r2SCAN molecular dynamics gives the recoil ejection of MoCl from the surface of pristine Mo(100) after an uptake of 2.5 Cl atoms nm⁻² (MoCl incl. shared ligands, outward surface-normal recoil of 8.093 eV (one trajectory), 9 Mo-Mo and 1 Cl-Mo surface bonds, Mo 2.12 Å below the top atom, 0.79 nm² cell, 0 K) a rise of the MoCl (at 15.98 fs) of 0.53 Å, a rise of the MoCl (at 33.83 fs) of 1.05 Å, a rise of the MoCl (at 54.13 fs) of 1.56 Å, a rise of the MoCl (at 77.26 fs) of 2.05 Å, a rise of the MoCl (at 102.59 fs) of 2.51 Å and a rise of the MoCl (at 137.41 fs) of 3.04 Å.